Computed values

GGA-PBEsol predicts that randomly distributed Al vacancies in Ni₃Al (trinickel aluminide) in Pm3̄m (12.0 per 100 lattice sites, or 48% of the Al sites, begun with parallel moments) (remark: the lattice partly rebuilt itself on relaxing; a cell changed shape, which a film might not allow) has a crystallographic density D_x of 8.21 g/cm³ and a volume change relative to the perfect crystal with the same number of lattice sites (uncertainty at least 0.5 percentage points) of -11.5 %. r²SCAN with HSE06 band edges predicts that Cd on B's site in Al7BN8 in Cm (an ordered alloy) (remark: such peaks were too low in GaN; this method missed its lab check on levels) has a peak emission energy E_em for electron capture at charge 0 (if radiative) of 3.62 eV. r²SCAN gives W substituting for Ru at the coincidence interface of RuAl(110) with Si-terminated 3C-SiC(111) (one solute atom per 1.64 nm², matched at 13:20 surface cells, rotated by 16.1°, SiC strained by 0.8% and -1.3%) (remark: not checked against measurements; an idealized interface, with no sites tried inside the SiC; the host has moments that may be an artifact) an energy to move a solute from a substitutional site in bulk RuAl to the RuAl fracture surface (negative if bound) of -0.99 eV. r²SCAN+rVV10 gives SF6 adsorbed on aminated monoclinic HfO2(001), with 3.8 bridging NH2 and 3.8 bridging OH per nm² (coverage 0.95 per nm², intact) (remark: the surface is metastable, as it has a lower form) a net atoms-in-molecules (Bader) charge on the adsorbate of -0.03 e and a vacuum-level change caused by the adsorbate of -0.12 eV.